Calculated properties

r2SCAN with a full core hole run on amorphous oxide of In and Ga in the atomic ratio 1:5, O atom (neighbours Ga at 1.84 Å (which has 4 O), Ga at 1.93 Å (6 O), Ga at 1.93 Å (5 O); 3.26 Å from the defect) at an O vacancy (charge 0; the missing O was bonded to 1 In and 3 Ga; nearest metals Ga at 1.3 Å, In at 2.2 Å, Ga at 2.4 Å, Ga at 3.0 Å and In at 3.5 Å), 1 eV broadening, energy scale calibrated to ZnO's measured peak (remark: not checked against measurements; a learned potential made the glass) finished: absolute height of the 1st of 3 peaks in the oxygen K-edge absorption spectrum = 1.00 Mb, O K-edge XANES peak height (absolute cross section, 2nd of 3 peaks) = 1.10 Mb, O K-edge XAS peak height (absolute cross section, 3rd of 3 peaks) = 0.64 Mb